Calculated properties

CuAl2-type Ta2Ni (space group I4/mcm)
functional: r2SCAN
lowest E_f (antisite pair): 2.65 eV

Hf2ZrNi4Si4 (space group Immm)
functional: PBEsol
density: 8.72 g/cc
energy above the lowest-energy combination of other phases: -14 meV/atom
electronic DOS g(EF): 0.18 per eV per atom

Nb3C2 (space group C2/m)
functional: r2SCAN
volume: 13 Å³ per atom

Pd3In (space group Pm-3m)
functional: r2SCAN
magnetization M: 0.0 μB per atom

BaNiSi2 (space group Cmcm)
functional: r2SCAN
shear modulus μ: 29 GPa
modulus of elasticity: 76 GPa

Ag2SnSe2S (space group Cmc21)
functional: r²SCAN+rVV10
volume: 26 Å³ per atom

YCo12B6 (space group R-3m)
functional: r2SCAN
ΔHf: -0.2 eV/atom

RbInTe2 (space group I4/mcm)
functional: r2SCAN
density: 5.06 g/cc
energy above the lowest-energy combination of other phases: -65 meV/atom
cohesive energy (E_coh): 2.83 eV/atom

Sr3Ga3SbSi2O14 (space group P321)
functional: HSE06
magnetization M: 0.0 μB per atom

Fe2Co2Al (space group R-3m), (01-15) slab
functional: r2SCAN
remark: on (01−15), next to Co and Fe
r²SCAN co-adsorption energy of adjacent H2 fragments: -1.25 eV

Ge2Te3 (space group C2/m)
functional: r²SCAN+rVV10
volume: 35 Å³ per atom

PrFeGe3 (space group I4mm), (213) slab
functional: r2SCAN
surface energy σ: 1.1 J m-2

Pr2Rh5Sn4 (space group Fmmm)
functional: r2SCAN
shear modulus μ: 43 GPa
modulus of elasticity: 114 GPa

Ta2Pt3Se8 (space group Pbam)
functional: r²SCAN+rVV10
magnetization M: 0.0 μB per atom

CsAs3O8 (space group C2/c)
functional: HSE06
calculated minimum direct band gap: 4.69 eV

BaAg2Te2 (space group Pnma)
functional: r2SCAN
volume: 30 Å³ per atom

BaIrZn3 (space group I4mm)
functional: r2SCAN
shear modulus μ: 15 GPa
modulus of elasticity: 42 GPa

Bi2MoO6 (space group Aea2), vanadium substituting for Bi
functional: the study of a defect (r²SCAN, along one configuration coordinate)
full width at half maximum of the defect emission at 300 K: 0.69 eV
total Huang-Rhys (HR) factor of the defect centre: 21.2

Th2Au2Cd (space group P4/mbm)
functional: r2SCAN
ΔHf: -0.6 eV/atom

Sr7ScRh8Te8O48 (space group C2)
functional: r2SCAN
remark: the magnetic order is undecided
maximum on-site magnetic moment: 0.51 μB
spontaneous magnetization: 0.08 T
energy change from FM to the most stable non-FM ordering: 1 meV per magnetic atom

Cu2InSe3 (space group Cc)
functional: r²SCAN+rVV10
ΔHf: -0.4 eV/atom

Zr4FeZn3 (space group Im-3m)
functional: r2SCAN
bulk modulus B: 113 GPa

YbIn2 (space group P63/mmc)
functional: r²SCAN+rVV10
bulk modulus B: 53 GPa

TiRh3 (space group Pm-3m)
functional: r2SCAN
line resistivity at 8 nm linewidth and 300 K (square cross-section, r2SCAN): 20.7 uOhm cm

Ca7AgNb8F48 (space group P-1)
functional: r2SCAN
calculated band gap Eg: 0.0 eV

Y3Co2Al9 (space group Immm)
functional: r2SCAN
magnetization M: 0.0 μB per atom

MnFe7 (space group I4/mmm), B_i
functional: r2SCAN
B binding energy (one added atom): -0.44 eV
volume occupied by a single inserted B atom: 5.9 Å^3
Δμ_tot of the cell upon incorporation of a single B atom: -1.65 μB

Fe2Ni5Ga (space group Fmmm), (012) surface
functional: r2SCAN
remark: on (012), next to Fe and Ni
r²SCAN co-adsorption energy of adjacent H2O fragments: -1.36 eV

CaZn2AlSi (space group I4mm)
functional: r2SCAN
magnetization M: 0.0 μB per atom

Ba2Mn2As2O (space group C2/m)
functional: r2SCAN
maximum on-site magnetic moment: 3.62 μB
spontaneous magnetization: 0.00 T
energy change from FM to the most stable non-FM ordering: -292 meV per magnetic atom

Zr5Al3 (space group I4/mcm)
functional: r2SCAN
shear modulus μ: 58 GPa
modulus of elasticity: 147 GPa

CdZnSi2As4 (space group I-4)
functional: HSE06
calculated band gap Eg: 1.7 eV